Simulation summary

γ2-Mn5Al8 [R3m]
functional: HSE12s
average DOS within approximately ±0.4 eV of the Fermi level: 0.387 states/eV per atom
spin polarization near the Fermi level: -20.43 %
maximum local spin moment: 4.402 μB

tetragonal barium zirconate [I4/mcm], Br substituting for O (BrO) (6-fold site), 1 in 24
functional: r2SCAN
substitution energy: 5.93 eV

(10-11)-oriented hexagonal HfNi6Ge6 surface [P6/mmm], 11.4 Å film
functional: PET-OMat-S (machine-learned potential)
surface energy σ: 1.13 J/m^2

Sn3CuO4, As substituting for O (next to 1 Cu) in a sheet, 25% As
functional: PBEsol
average DOS within approximately ±0.4 eV of the Fermi level: 0.269 states/eV per atom

orthorhombic ordered In0.25Ga0.75P [Amm2], Ge substituting for P (GeP) (next to 4 Ga), 1 in 16
functional: LDA
remark: doubtful: it includes the strain energy of another functional's geometry
substitution energy: 1.23 eV

(001)-oriented beta-lead dioxide surface [P4_2/mnm], 3.4 Å film
functional: r2SCAN
surface energy σ: 0.90 J/m^2

monoclinic ordered WS1.5Te0.5 [P2/m], nanosheet, 3 layers
functional: LDA
theoretical smallest direct gap: 1.372 eV

(110)-oriented cubic CaLaCuGa surface [F-43m], 10.2 Å film
functional: HSE12s
work function Φ: 3.02 eV

tetragonal BeAg2SiTe4 [I-4]
functional: SevenNet-l3i5 (machine-learned potential)
V/N: 29.0 Å^3/atom

monoclinic ordered Hf2.5Zr0.5Co [Cm]
functional: HSE06
average DOS within approximately ±0.4 eV of the Fermi level: 0.866 states/eV per atom
E_mix (ref. Zr3Co and Hf3Co, both Cmcm): 1.925 meV per atom

Zr4NbCN4 [R-3m], neutral Nb-on-Zr antisite (next to 6 N), 30-atom cell
functional: r2SCAN
average DOS within approximately ±0.4 eV of the Fermi level: 0.272 states/eV per atom

monoclinic NaMgLaTeO6 [P2_1/m], Cs substituting for Na (CsNa), 1 in 4
functional: PBEsol
substitution energy: 0.82 eV

orthorhombic Al4ZrTiO10 [Amm2], neutral O vacancy defect (VO) (next to 2 Al and 2 Zr), 48-atom cell
functional: HSE06
average outward displacement of the defect's nearest neighbors: -0.014 angstrom
maximum change in position of a host atom: 0.080 angstrom

monoclinic Ga4Al2N5P [Cm], neutral N vacancy defect (VN) (site 3 of 5), 36-atom cell, from the pure elements
functional: PET-OMat-S (machine-learned potential)
formation enthalpy: 3.46 eV

hexagonal LaH3O3 [P63/m], (0001) surface, 7.6 Å film
functional: MS1
surface energy σ: 0.51 J/m^2

hexagonal IrB3 [P6_3/mmc]
functional: r2SCAN
average DOS within approximately ±0.2 eV of the Fermi level: 0.379 states/eV per atom